Computed values

Calculations on AlCu4Sr2Ge3 [P-4m2] with r2SCAN yield a reflectance at 450 nm of 33 %, a reflectance at 550 nm of 57 %, a reflectance at 633 nm of 58 % and a reflectance at 650 nm of 62 %. Calculations on AgBa2Ge3 [Fmmm] with r2SCAN yield a reflectance at 450 nm of 39 %, a reflectance at 550 nm of 44 %, a reflectance at 633 nm of 43 % and a reflectance at 650 nm of 43 %. Calculations on SrPdPt2Ga4 [R-3m] with r2SCAN yield a reflectance at 450 nm of 40 %, a reflectance at 550 nm of 62 %, a reflectance at 633 nm of 64 % and a reflectance at 650 nm of 65 %. With r2SCAN, we obtain for La5YN5 [C2/m] a reflectance at 450 nm of 27 %, a reflectance at 550 nm of 23 %, a reflectance at 633 nm of 18 % and a reflectance at 650 nm of 17 %. Calculations on SnSc6Ge2Se3 [C2/m] with r2SCAN yield a reflectance at 450 nm of 39 %, a reflectance at 550 nm of 42 %, a reflectance at 633 nm of 43 % and a reflectance at 650 nm of 44 %. Calculations on Zn6CuPdBa2 [Fm-3m] with r2SCAN yield a reflectance at 450 nm of 60 %, a reflectance at 550 nm of 58 %, a reflectance at 633 nm of 54 % and a reflectance at 650 nm of 54 %. Calculations on AlPd4Ac [Cmmm] with r2SCAN yield a reflectance at 450 nm of 54 %, a reflectance at 550 nm of 57 %, a reflectance at 633 nm of 59 % and a reflectance at 650 nm of 60 %. Calculations on Mo3Nb2Ti2 [C2/m] with r2SCAN yield a reflectance at 450 nm of 57 %, a reflectance at 550 nm of 59 %, a reflectance at 633 nm of 62 % and a reflectance at 650 nm of 62 %. With r2SCAN, we obtain for Nb4C2SbAs [P-6m2] a reflectance at 450 nm of 48 %, a reflectance at 550 nm of 55 %, a reflectance at 633 nm of 56 % and a reflectance at 650 nm of 58 %. With r2SCAN, we obtain for Zn4Cu [I4/m] a reflectance at 450 nm of 80 %, a reflectance at 550 nm of 80 %, a reflectance at 633 nm of 79 % and a reflectance at 650 nm of 80 %. With r2SCAN, we obtain for InAu3Cu [Pmmn] a reflectance at 450 nm of 58 %, a reflectance at 550 nm of 60 %, a reflectance at 633 nm of 75 % and a reflectance at 650 nm of 77 %. Calculations on ZnRuNiTi [Pmmm] with r2SCAN yield a reflectance at 450 nm of 57 %, a reflectance at 550 nm of 61 %, a reflectance at 633 nm of 60 % and a reflectance at 650 nm of 60 %. With r2SCAN, we obtain for AuPd4Sb [C2/m] a reflectance at 450 nm of 51 %, a reflectance at 550 nm of 58 %, a reflectance at 633 nm of 63 % and a reflectance at 650 nm of 64 %. With r2SCAN, we obtain for BiSn4Pd3Ba2 [P-4m2] a reflectance at 450 nm of 46 %, a reflectance at 550 nm of 52 %, a reflectance at 633 nm of 55 % and a reflectance at 650 nm of 56 %. Calculations on In4Pd4Ca3 [Immm] with r2SCAN yield a reflectance at 450 nm of 44 %, a reflectance at 550 nm of 61 %, a reflectance at 633 nm of 66 % and a reflectance at 650 nm of 67 %. Calculations on ZnAuCu6 [P-6m2] with r2SCAN yield a reflectance at 450 nm of 63 %, a reflectance at 550 nm of 71 %, a reflectance at 633 nm of 76 % and a reflectance at 650 nm of 77 %. With r2SCAN, we obtain for Pt3Si [I4/mcm] a reflectance at 450 nm of 51 %, a reflectance at 550 nm of 56 %, a reflectance at 633 nm of 56 % and a reflectance at 650 nm of 56 %. With r2SCAN, we obtain for Zn2Rh3Co [P4/mmm] a reflectance at 450 nm of 58 %, a reflectance at 550 nm of 60 %, a reflectance at 633 nm of 60 % and a reflectance at 650 nm of 60 %. Calculations on AlBa2Ge [Amm2] with r2SCAN yield a reflectance at 450 nm of 44 %, a reflectance at 550 nm of 40 %, a reflectance at 633 nm of 40 % and a reflectance at 650 nm of 40 %. Calculations on La2GeS5 [Pbam] with r2SCAN yield a reflectance at 450 nm of 29 %, a reflectance at 550 nm of 27 %, a reflectance at 633 nm of 28 % and a reflectance at 650 nm of 29 %. Calculations on Sn3AgHf5 [P63/mcm] with r2SCAN yield a reflectance at 450 nm of 46 %, a reflectance at 550 nm of 48 %, a reflectance at 633 nm of 51 % and a reflectance at 650 nm of 52 %. With r2SCAN, we obtain for Al7Ag5 [Pmm2] a reflectance at 450 nm of 77 %, a reflectance at 550 nm of 79 %, a reflectance at 633 nm of 79 % and a reflectance at 650 nm of 80 %. Calculations on Mo4W4V [Fmmm] with r2SCAN yield a reflectance at 450 nm of 57 %, a reflectance at 550 nm of 56 %, a reflectance at 633 nm of 58 % and a reflectance at 650 nm of 59 %. Calculations on Al4CuNi5 [P4/mmm] with r2SCAN yield a reflectance at 450 nm of 42 %, a reflectance at 550 nm of 47 %, a reflectance at 633 nm of 56 % and a reflectance at 650 nm of 57 %.